Calculated properties

Calculations on rhombohedral RuCo₂Ni₂ intermetallic (R-3m, #166) with DFT (PBEsol) yield a transverse speed of sound in a polycrystal of 3.486 km/s and an elastic Debye temperature of 518.2 K.
With MACE-MPA-0 (machine-learned potential), we obtain for orthorhombic Ta₄Pd₅Pt intermetallic (Cmmm, #65) a transverse speed of sound in a polycrystal of 2.144 km/s and an elastic Debye temperature of 283.0 K.
Calculations on BeCd3TeSe3 (R3m) with MACE-MPA-0+D3(BJ) (machine-learned potential) yield a transverse speed of sound in a polycrystal of 1.713 km/s and an elastic Debye temperature of 192.4 K.
With N12, we obtain for monoclinic RhTeS₂ (C2/m, #12) a transverse speed of sound in a polycrystal of 1.562 km/s and an elastic Debye temperature of 193.1 K.
In experiments on La2O3 (P-3m1), the Debye temperature is 433 K. With DFT (PBEsol), we obtain for rhombohedral lanthanum sesquioxide (R-3, #148) a transverse speed of sound in a polycrystal of 2.796 km/s and an elastic Debye temperature of 351.1 K.
Calculations on Al3As2Sb (P3m1) with DFT (PBEsol) yield a transverse speed of sound in a polycrystal of 2.985 km/s and an elastic Debye temperature of 338.4 K.
Calculations on monoclinic ordered SrSb₂.₅As₀.₅ (Cm, #8) with SevenNet-l3i5 (machine-learned potential) yield a transverse speed of sound in a polycrystal of 1.376 km/s and an elastic Debye temperature of 143.2 K.
Calculations on MnReGa2Si2 (Imma) with PET-OMat-S (machine-learned potential) yield a transverse speed of sound in a polycrystal of 3.588 km/s and an elastic Debye temperature of 498.4 K.
With DFT (PBEsol), we obtain for orthorhombic TaAu intermetallic (Cmcm, #63) a transverse speed of sound in a polycrystal of 1.791 km/s and an elastic Debye temperature of 233.6 K.
With DFT (PBEsol), we obtain for trigonal barium iron lead selenide (Ba₃Fe₂PbSe₉) (P-3m1, #164) a transverse speed of sound in a polycrystal of 0.959 km/s and an elastic Debye temperature of 108.4 K.
Calculations on orthorhombic TaAg₃Se₂Te₂ (Cmm2, #35) with r2SCAN meta-GGA yield a transverse speed of sound in a polycrystal of 1.309 km/s and an elastic Debye temperature of 137.5 K.
Calculations on orthorhombic strontium metaborate (Cccm, #66) with HSE06 hybrid DFT yield a transverse speed of sound in a polycrystal of 3.870 km/s and an elastic Debye temperature of 580.0 K.
Calculations on W2Cr3Mo (Amm2) with PET-OMat-S (machine-learned potential) yield a transverse speed of sound in a polycrystal of 3.027 km/s and an elastic Debye temperature of 418.8 K.
Calculations on orthorhombic strontium lead sulfide (SrPb₄S₅) (Immm, #71) with DFT (PBEsol) yield a transverse speed of sound in a polycrystal of 2.141 km/s and an elastic Debye temperature of 239.8 K.
Calculations on orthorhombic MgIr₃ intermetallic (Imm2, #44) with HSE06 hybrid DFT yield a transverse speed of sound in a polycrystal of 2.873 km/s and an elastic Debye temperature of 393.6 K.
With DFT (PBEsol), we obtain for tetragonal Ti₅Co intermetallic (P4/mmm, #123) a transverse speed of sound in a polycrystal of 3.043 km/s and an elastic Debye temperature of 409.8 K.